MVS run on Nb5O2 (I4/mmm) finished: electronic DOS in a window of about ±0.4 eV centered on the Fermi energy = 0.557 states/eV per atom
v2-sregTM run on tetragonal Sc12GaAl3 (#123) finished: electronic DOS in a window of about ±0.4 eV centered on the Fermi energy = 1.328 states/eV per atom
DFT-LDA run on tetragonal Ti3Rh4Ni (#123) (remark: doubtful: the average over energy may be far from the value at the Fermi level itself, and can even change the other way) finished: electronic DOS in a window of about ±0.4 eV centered on the Fermi energy = 0.956 states/eV per atom
r2SCAN meta-GGA run on Si7C5Ge2 (Imm2), P substituting for Ge, 1 in 4 finished: electronic DOS in a window of about ±0.4 eV centered on the Fermi energy = 0.091 states/eV per atom
DFT (PBEsol) run on Ru5CoAl6 (P4/mmm), neutral Ru vacancy (site 2 of 3), 24-atom cell finished: electronic DOS in a window of about ±0.4 eV centered on the Fermi energy = 0.693 states/eV per atom
r2SCAN meta-GGA run on tetragonal CaZn11 (#141), point defect Mg_{Zn} (site 1 of 3), 1 in 22 finished: electronic DOS in a window of about ±0.4 eV centered on the Fermi energy = 0.190 states/eV per atom
r2SCAN meta-GGA run on Ni6InSb (P-6m2) finished: electronic DOS in a window of about ±0.4 eV centered on the Fermi energy = 0.874 states/eV per atom
HSE06 hybrid DFT run on triclinic Y6Ge2SbSe3 (#2) finished: electronic DOS in a window of about ±0.4 eV centered on the Fermi energy = 0.187 states/eV per atom
vdW-DF-cx run on tetragonal SrPdSb (#109), point defect Ca_{Sr}, 1 in 10 finished: electronic DOS in a window of about ±0.4 eV centered on the Fermi energy = 0.445 states/eV per atom
HSE12 run on monoclinic Ba2Ti6O13 (#12), point defect Y_{Ti} (site 3 of 3), 1 in 12 finished: electronic DOS in a window of about ±0.4 eV centered on the Fermi energy = 0.065 states/eV per atom
r2SCAN+SOC run on Y2GaSi2 (P4/mbm) finished: electronic DOS in a window of about ±0.4 eV centered on the Fermi energy = 0.338 states/eV per atom
DFT (PBEsol) run on triclinic Mo2CoAl9 (#1), point defect V_{Al}[0] (site 5 of 5), 36-atom cell finished: electronic DOS in a window of about ±0.4 eV centered on the Fermi energy = 0.586 states/eV per atom
r2SCAN+SOC run on monoclinic In7N3P3As (#8), point defect Zn_{In} (site 3 of 7), 1 in 14 finished: electronic DOS in a window of about ±0.4 eV centered on the Fermi energy = 0.122 states/eV per atom
DFT (PBEsol) run on trigonal CaAu2AgZn2 (#164) finished: electronic DOS in a window of about ±0.4 eV centered on the Fermi energy = 0.359 states/eV per atom
HSE06 hybrid DFT run on tetragonal Be12Au (#139) finished: electronic DOS in a window of about ±0.4 eV centered on the Fermi energy = 0.192 states/eV per atom
HSE06+D3(BJ) run on monoclinic Hf4TaSe10 (#12) finished: electronic DOS in a window of about ±0.4 eV centered on the Fermi energy = 0.216 states/eV per atom